First-principles data

PBEsol predicts that the band of the C-O stretch of O bonded to C and Hf (mixed with the Si-O stretch of O bonded to Hf and Si; the lower in wavenumber of 2 such; one mode per cell) at the reacting site after the step O-HfCl3* + iPrOH → O-HfCl2(OiPr)* + HCl (earlier: HfCl4 binds at O-H and loses Cl as HCl) on hydroxylated α-cristobalite SiO2(101) (single silanols, 4.9 OH/nm²) (cell area 1.6 nm²) (remark: not checked against measurements; another conformer than in r2SCAN+rVV10; the product may have lower forms; rough, from few k-points) has an infrared intensity (per cell, summed over both in-plane directions) of 43 km/mol.

PBEsol gives the band of the antisymmetric N-H stretch of NH2 bonded to Hf and Si (one mode per cell) at the reacting site after the step N-H* + HfCl4 → N-HfCl3* + HCl on Si(100)-(2×1), with one NH2 and one H on each dimer, and every NH2 on the same side of the row (1.2 nm² cell) (remark: not checked against measurements; the product may have lower forms) an infrared intensity (per cell, field normal to the surface) of 0.5 km/mol.

PBEsol predicts that the band of the Ga-O stretch of O bonded to Ga and Si (one mode per cell) at the reacting site before the step O-SiH2(NEt2)* + H2O → O-SiH2(OH)* + HNEt2 (earlier: SiH2(NEt2)2 binds at O-H and loses NEt2 as HNEt2) on amorphous InGaZnO4 with 6.9 OH per nm² (1.2 nm² cell) (remark: not checked against measurements; one small patch, and a learned potential made the glass) has an infrared intensity (per cell, field normal to the surface) of 11 km/mol.

PBEsol predicts that the band of the free N-H stretch of hydrogen-bonded NH2 bonded to Si (the higher in wavenumber of 2 such; one mode per cell) at the reacting site after the step N-HfCl(NH2)2* + NH3 → N-Hf(NH2)3* + HCl (earlier: HfCl4 binds at N-H and loses Cl as HCl, then NH3 replaces the grafted group's Cl with NH2, releasing HCl (twice)) on β-Si3N4(0001) with 6.0 NH2 and 6.0 NH per nm² (1.5 nm² cell) (remark: not checked against measurements; the product may have lower forms; rough, from few k-points) has an infrared intensity (per cell, summed over both in-plane directions) of 43 km/mol.

r2SCAN+rVV10 gives the band of the skeletal bend at C bonded to O and Ru (mixed with the skeletal bend at Ru bonded to C and 9 Ru; 2 modes per cell) at the reacting site after the step W(CO)6 → W(CO)5* + CO* on bare Ru(0001) (1.0 nm² cell) (remark: not checked against measurements; the product may have lower forms) an infrared intensity (per cell, field normal to the surface) of 0.3 km/mol.